Calculated properties

[PBEsol] Si: the Si(001) surface with 1 C, 1 O and 2 H added, structure 39c75f: energy from the start = -4.16 eV